AgPdO3 in #65; hybrid DFT (HSE06); density of states within about 0.4 eV of the Fermi energy 0.283 states/eV per atom